First-principles data

Al₄RhLa₂Ge₂(100) in I4/mmm, 6.4-Å-thick slab | HSE06 hybrid DFT | work function 3.74 eV
CoMn₃Mo₂ in R-3m | AM05 | heat of formation -0.11 eV/atom
tetragonal scheelite VBiO₄ in I4₁/a, point defect W_{V}, on 1 of 4 sublattice sites | r²SCAN+rVV10 | net μ_spin per cell 1 μB | largest on-site spin moment 0.361 μB
Pt₄ScMgSi₂ in Amm2, point defect Au_{Pt} (site 2 of 2), on 1 of 12 sublattice sites | DFT-LDA (remark: doubtful: it includes the strain energy of another functional's geometry) | ΔE_sub 0.93 eV